Al2B3N5 [No. 8], neutral nitrogen vacancy (site 5 of 5), 30-atom cell | r2SCAN+rVV10 | net μ_spin per cell: 1 Bohr magnetons | highest spin magnetic moment among all atomic sites: 0.141 Bohr magnetons